Q: What does vdW-DF2 give for EtCOOH adsorbed on TiN(111), with a full layer of O in the places of the next N (intact molecule, surface coverage 1.08 nm^-2) (remark: an idealized termination; at best metastable, as a reacted form is lower in r2SCAN+rVV10; a bond of the surface opens)?
A: The shortest bond from adsorbate O to surface Ti is 2.05 Å.